Calculated properties

Task: estimate the RPBE ΔSCF on r2SCAN+rVV10 geometries result for a surface W atom (bonded to H and 10 W, and to Si of the adsorbate; 0.1 Å above the adsorbate-free surface's top heavy atom; one of 2 alike) beside the adsorbed product of the step SiH2Cl2 → SiH2Cl* + Cl* on adsorbate-free W (110) facet (coverage 0.88 per nm²) (remark: its lab check passed, but had no case like this; the product may have lower forms).
Answer: core-level W 4f7/2 binding energy (from the Fermi level, calibrated to one measured line) 31.14 eV and core-level W 4f7/2 binding-energy shift (relative to the substrate's own line) -0.25 eV